| Compound | Case | Theory | Remark | Effective correlation energy U (negative for negative-U behavior), charge state -1 [eV] |
|---|---|---|---|---|
| interstitial O at the interfaces of SiO2 with both polar surfaces of 4H-SiC | 3.1 Å into the amorphous SiO2 from interface 1, the Si face, (0001), of 4H-SiC against SiO2, bonded to 1 O + 1 Si at charge 0, bonded to 2 Si at charge -2 | TASK | one site in one model; the same calculation in HSE06 missed its lab check | 0.08 |
| interstitial O at the interface between SiO2 and Si0.75Ge0.25(001) strained to the Si lattice | 1.9 Å from interface 1 on the a-SiO2 side, q = +1: 1 Ge + 2 Si neighbours, q = -2: 2 Si neighbours | HSE06 | one site in one model; not converged with the cell's size; this method missed its lab check | -0.92 |